Calculated properties

GdPd3B in Pm-3m; HSE06; density of states within about 0.2 eV of the Fermi level 0.517 states/eV per atom; spin polarisation near the Fermi level -3.48 %
Hf2InGe in P4/mmm; r2SCAN; energy of formation -0.34 eV/atom
NbRuCoAl in F-43m; LDA; net moment 0.16 μB/atom
Ni2In in P-3m1; rSCAN; density of states within about 0.2 eV of the Fermi level 0.641 states/eV per atom